Computed values

Au2GeSe3 (Imm2) | DFT (r2SCAN) | atomic volume: 25 A^3/atom
CdCu2Cl4 (P-42m), using the Cu2ZnCl4 cell parameters | r²SCAN+D3(BJ) (remark: doubtful) | mean high-frequency relative permittivity: 3.991 | polarization-averaged long-wavelength refractive index: 1.998
W6AlTa (P4/mmm) | hybrid DFT (HSE06) | calculated band gap E_g: 0.0 eV
Re2NbTa3 (P4/mmm) | hybrid DFT (HSE06) (remark: without LO-TO splitting) | highest Γ-point phonon frequency: 245 cm^-1